Calculated properties

Task: estimate the r²SCAN result for rocksaline WMgN2 (-1% biaxial strain in the (0001) plane) (remark: doubtful: two programs disagree under PBEsol).
Answer: conduction-band effective mass 0.62 m_e

Task: estimate the r²SCAN result for indium gallium telluride (InGaTe3) [P6_1, no. 169].
Answer: calculated band gap Eg 1.06 eV

Task: estimate the rVV10 result for C6H5NO3 [P2_1/m, no. 11] (at 2 GPa).
Answer: conduction-band effective mass 1.84 m_e

Q: What does HSE give for HfSrGe2O6 [F-43m, no. 216] (on the lattice of SrHfPb2O6)?
A: The calculated band gap Eg is 3.09 eV.

Task: estimate the r²SCAN result for Ti3P [I-4].
Answer: density of states N(E) averaged over approximately EF ± 0.4 eV 0.791 states/eV per atom

Q: What does optB88-vdW+U give for LaPt2Zn2 intermetallic [P4/mmm, no. 123]?
A: The volume is 20.0 Å³/atom.

Task: estimate the LDA result for magnesium titanium chloride (MgTiCl6) [P3, no. 143] (remark: doubtful: it includes the strain energy of another functional's geometry).
Answer: relative energy vs. R-3 ordering 37.20 meV atom⁻¹

Q: What does r²SCAN give for ruthenium palladium cobalt silicide (RuPd3Co2Si3) [Amm2, no. 38]?
A: The formation energy per atom is -0.45 eV per atom.